HSE06-D3(BJ)//r²SCAN+rVV10 run on a-SiO₂ at a surface coverage of 4.1 OH/nm², reaction (O)2Al(OiPr)* + H2O → (O)2Al(OH)* + iPrOH (co-reactant's ligand exchange; following O-H* + AlMe2(OiPr) → O-AlMe(OiPr)* + CH4 and then O-H* + O-AlMe(OiPr)* → (O)2Al(OiPr)* + CH4; the grafted Al is bonded to two O, one OH and one Si of the surface), 1.45 nm² cell (remark: one patch of a glass that a learned potential made) finished: calculated gap of the thin slab with its surface states (before the step) = 6.74 eV, highest occupied level of the slab (before the step, relative to vacuum) = -8.02 eV, lowest unoccupied level of the slab (before the step, relative to vacuum) = -1.27 eV, calculated gap of the thin slab with its surface states (at the transition state) = 6.72 eV, calculated gap of the thin slab with its surface states (after the step, with any gaseous product gone) = 7.36 eV, highest occupied level of the slab (after the step, with any gaseous product gone, relative to vacuum) = -9.15 eV
HSE06-D3(BJ)//r²SCAN+rVV10 run on H-Si(110) surface with each top Si atom singly terminated, etch step (*Si)(*SiH)2Si(OCH3) + H2O(g) → (*Si)(*SiH)Si(OCH3)(OH) + *SiH2 (H2O breaking the Si-Si chain bond), 1.25 nm² cell (remark: its k-points omit Γ, so the gap may be too wide) finished: calculated gap of the thin slab with its surface states (before the step) = 2.52 eV, highest occupied level of the slab (before the step, relative to vacuum) = -5.30 eV, lowest unoccupied level of the slab (before the step, relative to vacuum) = -2.78 eV, calculated gap of the thin slab with its surface states (at the transition state) = 2.47 eV, calculated gap of the thin slab with its surface states (with the products adsorbed) = 2.49 eV